1. HfSnO4 [Cmmm], (100) surface, 10.2 Å film: PW91 valence band maximum below the vacuum level 7.3 eV
2. In2PAs [R3m, rhombohedral]: mBJ calculated largest gap near EF 0.734 eV, calculated gap between the highest occupied and lowest unoccupied levels 0.734 eV
3. GeSiN2O [P1, triclinic], Sb_Ge, 1-in-7 replacement: DFT (r2SCAN) calculated largest gap near EF 1.531 eV, calculated gap between the highest occupied and lowest unoccupied levels 0.924 eV
4. AgTaS3 [Cmcm, orthorhombic], Nb_Ta, 1-in-6 replacement: r2SCAN+rVV10 (remark: doubtful: it includes the strain energy of another functional's geometry) substitution energy 0.0 eV
5. MgZr [R-3m], (11-20) surface, 10.6 Å film: r2SCAN+rVV10 near-Fermi-level density of states (DOS, window half-width ≈ 0.2 eV) 0.890 states/eV per atom
6. orthorhombic LaLuO3: hybrid DFT (HSE06) calculated largest gap near EF 6.402 eV, calculated gap between the highest occupied and lowest unoccupied levels 6.402 eV; vs experiment: optical gap = 5.6 eV (perovskite)
7. GaN, (110) slab, roughly 8 Å in thickness, outermost Ga sites occupied by Al: WC valence band maximum below the vacuum level 5.3 eV
8. Ga3AsSb2 [P3m1, trigonal], Zn_Ga (next to 4 Sb), 1-in-12 replacement: DFT (PBE) near-Fermi-level density of states (DOS, window half-width ≈ 0.4 eV) 0.140 states/eV per atom